Computed values

| Compound | Case | Method | Remark | Decadic logarithm of the reactive sticking coefficient at 300 °C in the absence of blocking by the layer |
|---|---|---|---|---|
| the reaction HCOOH* → COOH* + H* on Ru(0001) precovered with 1.3 (Cp) per nm² | 1.59 nm² cell | harmonic transition-state theory on optB88-vdW//rev-vdW-DF2 | the same calculation in rev-vdW-DF2 missed its lab check on clean surfaces' barriers; any barrier to entering the layer is left out | -0.1 |